{"formula": "BiSbS4", "sg": "Cmc21", "xc": "vdW-DF-cx", "theoretical band gap of a free layer [eV]": 1.41}
{"formula": "pyrite-type palladium diarsenide", "measured": "density = 7.94 g/cm³ (pyrite, 298 K)", "xc": "DFT (r2SCAN)", "density [g/cm³]": 7.77, "energy above competing phases [meV/atom]": -97, "cohesive energy [eV/atom]": 3.63, "states at Fermi level [per eV per atom]": 0.15}
{"formula": "Cu1 Na1 O3 Ti1", "sg": "C2/m, No. 12", "case": "(11-1)-oriented surface", "xc": "DFT (r2SCAN)", "ionization potential [eV]": 4.97}
{"formula": "Ga2S3 (digallium trisulfide)", "sg": "C2/m, No. 12", "xc": "DFT (r2SCAN)", "net moment [μB per atom]": 0.00}
{"formula": "SrSi4O9", "sg": "C2/m", "xc": "DFT (r2SCAN)", "density [g/cm³]": 2.99, "energy above competing phases [meV/atom]": 35, "cohesive energy [eV/atom]": 6.36}
{"formula": "Ga1 Ir4 Sc5", "sg": "Cmmm, No. 65", "case": "face: (0 1 0)", "xc": "DFT (r2SCAN)", "surface energy of the lowest termination of (010) [J/m²]": 1.38, "work function of the lowest termination of (010) [eV]": 3.60}
{"formula": "Au1 Ca1", "sg": "Cmcm, No. 63", "case": "(150)-oriented surface", "xc": "DFT (r2SCAN)", "surface energy [J/m²]": 0.75}
{"formula": "Dy2ZnGa2O7", "sg": "Pnnm", "xc": "DFT (r2SCAN)", "remark": "4f levels left out", "theoretical band gap [eV]": 3.00}
{"formula": "Co4 H1 Sb3 Sn1 Ti4", "sg": "Cm, No. 8", "xc": "DFT (r2SCAN)", "energy of formation [eV per atom]": -0.53}
{"formula": "Au1 O2 Y1", "sg": "R-3m, No. 166", "case": "Sr-for-Y substitution (Sr_Y)", "xc": "r²SCAN, against HSE06's band edges", "dopant acceptor level above the valence-band top [eV]": 0.42, "defect's deepest level, from the nearer band edge [eV]": 0.42}
{"formula": "SrRuSi", "sg": "P213", "xc": "DFT (r2SCAN)", "volume [Å³ per atom]": 22.6}
{"formula": "Pd3 Te1", "sg": "Cmcm, No. 63", "xc": "DFT (r2SCAN)", "density [g/cm³]": 10.65, "energy above competing phases [meV/atom]": 85, "cohesive energy [eV/atom]": 3.83, "states at Fermi level [per eV per atom]": 0.41}
{"formula": "Rh2 Se3", "sg": "R-3, No. 148", "xc": "r²SCAN+rVV10", "energy of formation [eV per atom]": -0.46}
{"formula": "Re2 Sc2 Ta2 W3", "sg": "P-3m1, No. 164", "xc": "r²SCAN+rVV10", "bulk modulus [GPa]": 206}
{"formula": "Al10 Ca2 Ga4 O32 Sr10 Te1", "sg": "I-4, No. 82", "xc": "DFT (r2SCAN)", "volume [Å³ per atom]": 16.1}
{"formula": "Ag1 Hf6 Hg1", "sg": "Pm-3, No. 200", "case": "(211)-oriented surface", "xc": "r²SCAN+rVV10", "work function [eV]": 3.85}